Within r2SCAN+rVV10, a free-standing (001) film of 4 cation layers cut from polar orthorhombic (Pca21) HfO2 (polar axis c, 1×2 cell, with 1 × (O²⁻ added on the positive face and O²⁻ taken off on the negative face) per 52 Å² cell) (remark: not checked against measurements; it may have no barrier to the lower form; only metastable; the k-mesh can miss a band edge) is found to have a bulk-referenced electron affinity (positive polarization face) of 2.28 eV and a depth of the bulk conduction band minimum below the vacuum level of the negative polar face of 3.17 eV.

a free-standing (011) film of 8 cation layers cut from monoclinic (P21/c) ZrO2 (with 1 × (3 O replaced by 2 N) on each face per 38 Å² cell) was studied in r2SCAN+rVV10 (remark: not checked against measurements; the k-mesh can miss a band edge), where its E<sub>vac</sub> − E<sub>CBM</sub>(bulk) averaged over both faces equals 1.18 eV.